Calculations on Na₂HgTe₂ (Ibam, no. 72) with r²SCAN+rVV10 yield an electron density of states mass of 0.33 m_e, an effective density of conduction states at 300 K of 4.7e+18 per cm³, a distance to the next conduction band of 1.42 eV, a hole mass of 0.66 m_e, a hole density of states mass of 0.71 m_e and an effective density of valence states at 300 K of 1.5e+19 per cm³.
With r2SCAN, we obtain for SrMgSbF (P4/nmm) an electron density of states mass of 0.35 m_e, an effective density of conduction states at 300 K of 5.3e+18 per cm³, a distance to the next conduction band of 0.90 eV, a hole mass of 0.54 m_e, a hole density of states mass of 6.2 m_e and an effective density of valence states at 300 K of 3.9e+20 per cm³.
Calculations on Li₂VCl₄ (Cmmm, no. 65) with r²SCAN+U yield an electron density of states mass of 4.7 m_e, an effective density of conduction states at 300 K of 2.6e+20 per cm³, a distance to the next conduction band of its spin of 0.12 eV, a hole mass of 8.5 m_e, a hole density of states mass of 13 m_e and an effective density of valence states at 300 K of 1.1e+21 per cm³.
Calculations on SrGe₂As₂ (P4₂mc, no. 105) with r²SCAN+rVV10 yield an electron density of states mass of 1.4 m_e, an effective density of conduction states at 300 K of 4e+19 per cm³, a distance to the next conduction band of 0.09 eV, a hole mass of 0.28 m_e, a hole density of states mass of 0.27 m_e and an effective density of valence states at 300 K of 3.5e+18 per cm³.
Calculations on NiPuF6 (R-3) with r²SCAN+U yield an electron density of states mass of 38 m_e, an effective density of conduction states at 300 K of 5.8e+21 per cm³, a distance to the next conduction band of its spin of 0.53 eV, a distance to the conduction bottom of the other spin of 0.91 eV, a hole density of states mass of 16 m_e and an effective density of valence states at 300 K of 1.5e+21 per cm³.
With r2SCAN, we obtain for Rb2KHgF6 (P-1) an electron density of states mass of 5.4 m_e, an effective density of conduction states at 300 K of 3.1e+20 per cm³, a distance to the next conduction band of its spin of 4.07 eV, a distance to the conduction bottom of the other spin of 3.89 eV, a hole mass of 3.4 m_e and a hole density of states mass of 8.2 m_e.
Calculations on LiSrAl3N4 (P-1) with r2SCAN yield an electron density of states mass of 0.59 m_e, an effective density of conduction states at 300 K of 1.1e+19 per cm³, a distance to the next conduction band of 0.05 eV, a hole mass of 1.3 m_e, a hole density of states mass of 2.0 m_e and an effective density of valence states at 300 K of 7.1e+19 per cm³.
With r2SCAN, we obtain for Ag₃TaI₂F₆ (C2/m, no. 12) an electron density of states mass of 0.49 m_e, an effective density of conduction states at 300 K of 8.6e+18 per cm³, a distance to the next conduction band of 0.67 eV, a hole mass of 1.1 m_e, a hole density of states mass of 1.5 m_e and an effective density of valence states at 300 K of 4.8e+19 per cm³.
Calculations on Gd2(CN2)3 (R-3c) with r2SCAN yield an electron density of states mass of 43 m_e, an effective density of conduction states at 300 K of 7.1e+21 per cm³, a distance to the next conduction band of its spin of 0.00 eV, a hole mass of 3.1 m_e, a hole density of states mass of 9.4 m_e and an effective density of valence states at 300 K of 7.2e+20 per cm³.
With r2SCAN, we obtain for magnesium aluminate (P3m1, no. 156) an electron density of states mass of 0.42 m_e, an effective density of conduction states at 300 K of 6.7e+18 per cm³, a distance to the next conduction band of 1.02 eV, a hole mass of 7.1 m_e, a hole density of states mass of 14 m_e and an effective density of valence states at 300 K of 1.3e+21 per cm³.
Calculations on CsLiAc₂O₄ (Cmcm, no. 63) with r2SCAN yield an electron density of states mass of 0.80 m_e, an effective density of conduction states at 300 K of 1.8e+19 per cm³, a distance to the next conduction band of 0.24 eV, a hole mass of 3.1 m_e, a hole density of states mass of 6.6 m_e and an effective density of valence states at 300 K of 4.2e+20 per cm³.
Calculations on LiPuSnCl₆ (P3̄1c, no. 163) with r²SCAN+rVV10 yield an electron density of states mass of 10 m_e, an effective density of conduction states at 300 K of 8.1e+20 per cm³, a distance to the next conduction band of its spin of 0.00 eV, a distance to the conduction bottom of the other spin of 1.52 eV, a hole density of states mass of 25 m_e and an effective density of valence states at 300 K of 3.2e+21 per cm³.
Calculations on RbCuPdF₅ (Pnma, no. 62) with r2SCAN yield an electron density of states mass of 17 m_e, an effective density of conduction states at 300 K of 1.7e+21 per cm³, a distance to the next conduction band of its spin of 0.00 eV, a hole mass of 3.1 m_e, a hole density of states mass of 4.6 m_e and an effective density of valence states at 300 K of 2.5e+20 per cm³.
With r²SCAN+U, we obtain for Bi5FeTi3O15 (P21) an electron density of states mass of 8.7 m_e, an effective density of conduction states at 300 K of 6.5e+20 per cm³, a distance to the next conduction band of its spin of 0.00 eV, a hole mass of 4.2 m_e, a hole density of states mass of 5.6 m_e and an effective density of valence states at 300 K of 3.3e+20 per cm³.
Calculations on Na₄SrF₆ (R3̄c, no. 167) with r2SCAN yield an electron density of states mass of 0.66 m_e, an effective density of conduction states at 300 K of 1.4e+19 per cm³, a distance to the next conduction band of 2.16 eV, a hole mass of 4.8 m_e, a hole density of states mass of 21 m_e and an effective density of valence states at 300 K of 2.4e+21 per cm³.
With r²SCAN+rVV10, we obtain for C16H12CdN10O6 (P-1) an electron density of states mass of 6.7 m_e, an effective density of conduction states at 300 K of 4.4e+20 per cm³, a distance to the next conduction band of 0.04 eV, a hole mass of 11 m_e, a hole density of states mass of 8.1 m_e and an effective density of valence states at 300 K of 5.8e+20 per cm³.
Calculations on LiBeAs (P4/nmm) with r2SCAN yield an electron density of states mass of 0.51 m_e, an effective density of conduction states at 300 K of 9e+18 per cm³, a distance to the next conduction band of 1.03 eV, a hole mass of 0.32 m_e, a hole density of states mass of 1.8 m_e and an effective density of valence states at 300 K of 6.2e+19 per cm³.
Calculations on Sr₃HgPtO₆ (R3̄c, no. 167) with r2SCAN yield an electron density of states mass of 0.49 m_e, an effective density of conduction states at 300 K of 8.5e+18 per cm³, a distance to the next conduction band of 1.09 eV, a hole mass of 1.9 m_e, a hole density of states mass of 4.3 m_e and an effective density of valence states at 300 K of 2.3e+20 per cm³.
With r²SCAN+rVV10, we obtain for C14H15N5O (P-1) an electron density of states mass of 11 m_e, an effective density of conduction states at 300 K of 9.4e+20 per cm³, a distance to the next conduction band of 0.07 eV, a hole mass of 1.8 m_e, a hole density of states mass of 4.0 m_e and an effective density of valence states at 300 K of 2e+20 per cm³.
With r2SCAN, we obtain for Ba₂Sr₅B₄S₁₃ (C2/c, no. 15) an electron density of states mass of 6.0 m_e, an effective density of conduction states at 300 K of 3.7e+20 per cm³, a distance to the next conduction band of 0.00 eV, a hole mass of 10 m_e, a hole density of states mass of 7.7 m_e and an effective density of valence states at 300 K of 5.4e+20 per cm³.
Calculations on sodium tetrafluorobromate (I4/mcm, no. 140) with r2SCAN yield an electron density of states mass of 1.1 m_e, an effective density of conduction states at 300 K of 3e+19 per cm³, a distance to the next conduction band of 0.22 eV, a hole mass of 20 m_e, a hole density of states mass of 23 m_e and an effective density of valence states at 300 K of 2.7e+21 per cm³.
Calculations on C₂₀H₁₄ClNO₃ (P1̄, no. 2) with r²SCAN+rVV10 yield an electron density of states mass of 11 m_e, an effective density of conduction states at 300 K of 9.8e+20 per cm³, a distance to the next conduction band of 0.01 eV, a hole mass of 10 m_e, a hole density of states mass of 11 m_e and an effective density of valence states at 300 K of 8.7e+20 per cm³.
Calculations on ZnCoFe4O8 (F-43m) with r²SCAN+U yield an electron density of states mass of 1.5 m_e, an effective density of conduction states at 300 K of 4.4e+19 per cm³, a distance to the next conduction band of its spin of 0.00 eV, a distance to the conduction bottom of the other spin of 1.99 eV, a hole mass of 2.1 m_e and a hole density of states mass of 5.9 m_e.
Calculations on NaPt(SO₄)₂ (C2/m, no. 12) with r2SCAN yield an electron density of states mass of 7.4 m_e, an effective density of conduction states at 300 K of 5.1e+20 per cm³, a distance to the next conduction band of its spin of 0.17 eV, a hole mass of 9.0 m_e, a hole density of states mass of 9.4 m_e and an effective density of valence states at 300 K of 7.2e+20 per cm³.